First-principles data

r²SCAN gives Heusler InPd2Sc (Fm-3m) a root mean square Fermi speed of 0.70 ×10⁶ m/s, a coupling weighted logarithmic mean phonon energy of 9.3 meV, a coupling weighted root mean square phonon energy of 12 meV, a lambda times mean square phonon energy of 68 meV², a phonon energy below which half of lambda lies of 9.6 meV and a highest phonon energy of 29 meV. r²SCAN predicts that Sn5Te6 (R-3m) has a root mean square Fermi speed of 0.46 ×10⁶ m/s, a coupling weighted logarithmic mean phonon energy of 7.2 meV, a coupling weighted root mean square phonon energy of 9.0 meV, a lambda times mean square phonon energy of 43 meV², a phonon energy below which half of lambda lies of 7.5 meV and a highest phonon energy of 20 meV. r²SCAN predicts that AsHfMo (P-62m) has a root mean square Fermi speed of 0.32 ×10⁶ m/s, a coupling weighted logarithmic mean phonon energy of 17 meV, a coupling weighted root mean square phonon energy of 20 meV, a lambda times mean square phonon energy of 140 meV², a phonon energy below which half of lambda lies of 19 meV and a highest phonon energy of 42 meV. r²SCAN predicts that InLi2 (Cmcm) has a root mean square Fermi speed of 0.91 ×10⁶ m/s, a coupling weighted logarithmic mean phonon energy of 14 meV, a coupling weighted root mean square phonon energy of 22 meV, a lambda times mean square phonon energy of 190 meV², a phonon energy below which half of lambda lies of 13 meV and a highest phonon energy of 45 meV. r²SCAN gives GaHf2N (P63/mmc) a root mean square Fermi speed of 0.63 ×10⁶ m/s, a coupling weighted logarithmic mean phonon energy of 17 meV, a coupling weighted root mean square phonon energy of 27 meV, a lambda times mean square phonon energy of 280 meV², a phonon energy below which half of lambda lies of 16 meV and a highest phonon energy of 68 meV. r²SCAN gives As4Rh6Sr (P-6m2) a root mean square Fermi speed of 0.36 ×10⁶ m/s, a coupling weighted logarithmic mean phonon energy of 15 meV, a coupling weighted root mean square phonon energy of 18 meV, a lambda times mean square phonon energy of 140 meV², a phonon energy below which half of lambda lies of 16 meV and a highest phonon energy of 32 meV. PBEsol + SOC gives Ni2SbZr (P63/mmc) a root mean square Fermi speed of 0.27 ×10⁶ m/s, a coupling weighted logarithmic mean phonon energy of 15 meV, a coupling weighted root mean square phonon energy of 18 meV, a lambda times mean square phonon energy of 130 meV², a phonon energy below which half of lambda lies of 15 meV and a highest phonon energy of 30 meV. r²SCAN gives Pd4S (P-421c) a root mean square Fermi speed of 0.29 ×10⁶ m/s, a coupling weighted logarithmic mean phonon energy of 13 meV, a coupling weighted root mean square phonon energy of 17 meV, a lambda times mean square phonon energy of 110 meV², a phonon energy below which half of lambda lies of 13 meV and a highest phonon energy of 40 meV. r²SCAN gives RuTh (Cmcm) a root mean square Fermi speed of 0.52 ×10⁶ m/s, a coupling weighted logarithmic mean phonon energy of 8.9 meV, a coupling weighted root mean square phonon energy of 11 meV, a lambda times mean square phonon energy of 59 meV², a phonon energy below which half of lambda lies of 10 meV and a highest phonon energy of 21 meV. PBEsol + SOC gives La2PtAuAl6 (P4mm) a root mean square Fermi speed of 0.49 ×10⁶ m/s, a coupling weighted logarithmic mean phonon energy of 15 meV, a coupling weighted root mean square phonon energy of 22 meV, a lambda times mean square phonon energy of 170 meV², a phonon energy below which half of lambda lies of 13 meV and a highest phonon energy of 44 meV. r²SCAN gives BaCuSn2 (Cmcm) a root mean square Fermi speed of 0.66 ×10⁶ m/s, a coupling weighted logarithmic mean phonon energy of 9.1 meV, a coupling weighted root mean square phonon energy of 11 meV, a lambda times mean square phonon energy of 54 meV², a phonon energy below which half of lambda lies of 9.0 meV and a highest phonon energy of 22 meV. r²SCAN gives SZr3 (Cmcm) a root mean square Fermi speed of 0.32 ×10⁶ m/s, a coupling weighted logarithmic mean phonon energy of 18 meV, a coupling weighted root mean square phonon energy of 20 meV, a lambda times mean square phonon energy of 160 meV², a phonon energy below which half of lambda lies of 18 meV and a highest phonon energy of 40 meV.